We ran SevenNet-l3i5 (machine-learned potential) on Lu2O5Sr3Te [P4/mmm] and found that its ΔE_f is -2.9 eV per atom.
When GeSn7 [I-42m] is calculated with AM05, the ΔE_f is 0.0 eV per atom.
When RbZn5 [P6/mmm] is calculated with AM05 (remark: doubtful: it includes the strain energy of another functional's geometry), the ΔE_f is 0.1 eV per atom.
We ran DFT-PBEsol on CoCrSe2 [P-31m] (remark: doubtful) and found that its ΔE_f is -0.2 eV per atom.